Simulation summary

Compound  Space group  Case  Method  Remark  Result
Hf3Se  I-4  -  AM05  -  theoretical Eg 0.0 eV
SrI2-type EuI2  -  point defect v_I^{0} (3-fold site), 24-atom cell, I-rich  HSE06  doubtful: it includes the strain energy of another functional's geometry  formation energy E_f 3.6 eV
CdAlSbS  R3m  (11-20) surface, 8.5 Å film  PBEsol+D3(BJ)  -  theoretical Eg^dir 1.362 eV
monoclinic Cu2SiS3  -  vanadium substitutional on Si, 1 in 6  PBEsol  -  total spin moment per cell 1 μ_B; highest spin moment of any atom 0.964 μ_B
ordered W0.8Mo0.2Si2(001) surface  C2/m  14.8 Å film  PBEsol  -  electronic density of states near the Fermi level (within about 0.2 eV) 0.366 states/eV per atom
FrK2NbO4  I-42m  point defect v_Fr^{0}, 32-atom cell  r2SCANh  -  theoretical widest DOS gap near the Fermi level EF 4.769 eV; theoretical occupied-unoccupied gap 0.000 eV; total spin moment per cell 1 μ_B; highest spin moment of any atom 0.101 μ_B
Li4HF3  Pm-3m  neutral F vacancy, 32-atom cell  evGW0@r2SCAN  -  theoretical occupied-unoccupied gap 4.169 eV
Ta2CrPd9  P4/mmm  point defect v_Pd^{0} (site 1 of 4), 24-atom cell  PBEsol+DMFT  -  largest long-lived d-shell local moment in the paramagnetic state 4.576 μ_B; maximum instantaneous local moment of a d shell 4.625 μ_B
SrMgPd2Ga(100) surface  I-4m2  4.2 Å film  PBEsol  -  electron work function 3.2 eV
Nb2Si(101) surface  I4/mcm  7.8 Å film  HSE12s  -  electron work function 3.9 eV
SrReF6(001) surface  Fm-3m  13.0 Å film  PBEsol  -  net spin moment 0.4 μB/atom
NaAuCo2O4  C2/m  -  HSE06  -  atomic volume 11 Å^3/atom
BaIrGe3  I4mm  point defect Ga_Ge (4-fold site), 1 in 15  PBEsol  -  energy of substitution 0.2 eV
Ag2AsSe3  Imm2  -  PBEsol  -  electronic density of states near the Fermi level (within about 0.2 eV) 0.439 states/eV per atom
Co2NiAg(110) surface  P4mm  3.7 Å film  PBEsol  -  electron work function 4.8 eV
MgNi5P2  Immm  (010) surface, 9.6 Å film  r2SCAN  -  electronic density of states near the Fermi level (within about 0.2 eV) 0.490 states/eV per atom